DFT results

SevenNet-l3i5 (machine-learned potential) gives LaIn3 (space group Pm-3m) a volume of 27.6 Å³ per atom.
vdW-DF predicts that In2Ga3As5 (space group C2) has a volume of 27.9 Å³ per atom.